initially clean α-Al₂O₃(0001) surface after adsorption of 7.3 HBr molecules per nm², 1.37 nm² cell by r2SCAN+rVV10 (remark: a rebuilt layer, which a real surface needn't reach; from a provisional projection) → average Br–Al ICOHP of added Br bonded to 1 Al -7.14 eV, ICOBI bond index of the Br–Al bonds, averaged over added Br with Al coordination number 1 0.96
initially bare AlN(101̄0), after replacing 4.3 N per nm² by 3 Br each, 0.93 nm² cell by r2SCAN+rVV10 (remark: a rebuilt layer, which a real surface needn't reach; from a provisional projection) → average Br–Al ICOHP of added Br bonded to 1 Al -6.86 eV, ICOBI bond index of the Br–Al bonds, averaged over added Br with Al coordination number 1 0.95